Calculated properties

Compound & Case & Functional & Result \\
\hline
reaction Ru(chd)* + O* → Ru(cyclo[CH2CHCHCHCHCH])* + OH* on Ru(0001) & chd: 1,3-cyclohexadiene & harmonic transition-state theory on RPBE//rev-vdW-DF2 & log₁₀(k1/s⁻¹), forward step, per site with θ = 1 for each adsorbed reactant, T = 200 °C -0.3; log₁₀(k1/s⁻¹), forward step, per site with θ = 1 for each adsorbed reactant, T = 300 °C 2.0; log₁₀(k1/s⁻¹), forward step, per site with θ = 1 for each adsorbed reactant, T = 400 °C 3.7; log10(k_rev/s⁻¹) at 300 °C, per site at unit coverages 9.8 \\
the reaction BH2OC(CH3)(CHC(CH3)(O))* → acac* + BH2* on Mo(110) & acac: acetylacetonate & harmonic transition-state theory on RPBE//rev-vdW-DF2 & log10 kf(200 °C) in s⁻¹ 8.5; log10 kf(300 °C) in s⁻¹ 9.4; log10 kf(400 °C) in s⁻¹ 10.1; log10(k_rev/s⁻¹) at 300 °C, per site at unit coverages 3.1; reactive sticking coefficient at 300 °C (log10) 0.0 \\